Computed values

When ordered ZrSe0.5S0.5 (space group Ama2, #40) is calculated with optB88-vdW (remark: doubtful: it includes the strain energy of another functional's geometry), the enthalpy of formation is -1.47 eV/atom.
When Sn3ZnS4 (space group R-3m, #166) is calculated with PBEsol, the density of states within about 0.2 eV of the Fermi energy is 0.088 states/eV per atom.
When Sc3Tl (space group Pm-3m) is calculated with optPBE-vdW, the mean atomic volume is 23.2 Å3/atom.
When AuPd2NiSn2 (space group P3m1, #156) is calculated with HSE06, the enthalpy of formation is -0.43 eV/atom.